{"compound": "Cl15 Mn1 Zr6", "space_group": "Im-3m", "method": "r2SCAN+rVV10", "mean atoms-in-molecules (AIM) charge on Mn [e]": -1.80, "mean atoms-in-molecules (AIM) charge on Zr [e]": 1.98, "mean atoms-in-molecules (AIM) charge on Cl [e]": -0.67}